{"formula": "amorphous SiO₂ surface at a coverage of 4.1 OH per nm²", "case": "C atom (in a molecule with no bond to the surface; bonded to 2 H, C and Ru) of intact adsorbed RuCpEt(CO)2, at a coverage of 0.69/nm²", "xc": "HSE06 ΔSCF on r2SCAN+rVV10 geometries", "remark": "its lab check passed, but had no case like this; one small patch, and a learned potential made the glass; the surface is metastable, as it has a lower form", "C 1s BE (vs. E_vac of the adsorbate-free surface, one-point calibration to experiment) [eV]": 288.82}
{"formula": "β-Si3N4(0001) with 6.0 NH2 and 6.0 NH per nm²", "case": "etch step (*N)2SiF2 + H2(g) → (*N)SiHF2 + *NH (H2 breaking the Si-N back bond; once the site has reacted with 1 HF; the site also has a dative bond to *NH2), 1.50 nm² cell", "xc": "rev-vdW-DF2//r2SCAN+rVV10", "remark": "not checked against measurements", "adsorption energy before reaction (negative if bound) [eV]": -0.09}
{"formula": "bare Ru(0001)", "case": "C atom (bonded to 2 H, C and Ru; one of 2 alike) of intact adsorbed tricarbonyl(2,3-dimethylbutadiene)ruthenium, coverage 0.99 per nm²", "xc": "r2SCAN on r2SCAN+rVV10 geometries", "remark": "at best metastable, as a reacted form is lower", "ground-state partial charge on C from Bader analysis [e]": -0.18}
{"formula": "layered hexagonal (held flat) AlN with Sc on 16.7% of the cation sites", "case": "stress-free, one quasi-random Al40Sc8N48 cell", "xc": "r2SCAN", "remark": "the same calculation in HSE06 missed its lab check", "calculated band-gap energy (counting any defect levels) [eV]": 2.57}